Calculations on tellurium (Pm$\bar{3}$m, #221) (under 1.5 GPa) with WC yield a N(E) within ~0.2 eV of E$_{F}$ of 0.523 states/eV per atom and an average band velocity magnitude at E$_{F}$ of 16.59 10⁵ m/s. When Al2O3 (hR10, R-3c) is measured, the band gap is 8.7 eV (ceramic, >99% purity). When Al2O3 (α (corundum), R-3c) is measured, the shear modulus is 162 GPa (ceramic, 99.9% pure). When Al2O3 (α, R-3c) is measured, the Young's modulus is 390 GPa (ceramic). With HSE06 hybrid DFT, we obtain for aluminium oxide (P6$_{3}$/mmc, #194) a calculated lowest direct bandgap of 6.254 eV, a VRH shear modulus G of 124.4 GPa, a Young's modulus (Voigt–Reuss–Hill average) of 317.5 GPa, a C$_{11}$ of 406.9 GPa, a C$_{12}$ of 232.7 GPa and a C$_{13}$ of 110.7 GPa.